DFT results

formula & symmetry & case & functional & result \\
\hline
Ti2Co3Ni2Al3 & P4mm & at 8 GPa & GGA-PBEsol & lattice parameter a 2.795 angstrom; mass density 6.793 g/cm³; average nearest-neighbor distance 2.450 angstrom; shortest center-to-vertex distance in the Ni coordination polyhedron 2.435 angstrom; volume change -3.919 % \\
CdSiSbAs & I2$_{1}$2$_{1}$2$_{1}$ & - & r²SCAN & lattice parameter a 6.071 angstrom; b lattice parameter 6.205 angstrom; c lattice constant 11.51 angstrom; mass density 5.167 g/cm³; average nearest-neighbor distance 2.515 angstrom \\
Rh$_{4}$AuMg$_{3}$ & I4$_{1}$/amd & - & r²SCAN & lattice parameter a 6.230 angstrom; c lattice constant 12.30 angstrom; mass density 9.482 g/cm³; average nearest-neighbor distance 2.662 angstrom; shortest center-to-vertex distance in the Au coordination polyhedron 2.732 angstrom; distance from gold to the furthest atom in its first coordination sphere 3.117 angstrom \\
Cu$_{2}$In$_{3}$Sn & Cmmm & - & r²SCAN & lattice parameter a 4.282 angstrom; b lattice parameter 14.28 angstrom; c lattice constant 4.180 angstrom; mass density 7.668 g/cm³; average nearest-neighbor distance 2.738 angstrom \\